Calculated properties

compound & case & functional & remark & net Rh growth per cycle (200 °C) [atoms/nm²] & net Rh growth per cycle (300 °C) [atoms/nm²] \\
\hline
thermal ALD of Rh on Rh(211) using Rh(CH2CHCH2)3 and HCOOH & doses: 10 Pa for 2 s then 100 Pa for 10 s, with 5 s purges & a mean-field microkinetic model on RPBE//rev-vdW-DF2 (worse than guessing on published processes) & this model missed its lab check; every site acts as a step edge in the model; the precursor already loosens a ligand as it lands; the model has no sink for the precursor's carbon, so any that stays limits growth; no growth of Rh, with solid C favoured; that may be false, as this functional puts deposition too far uphill & 0.00 & 0.021 \\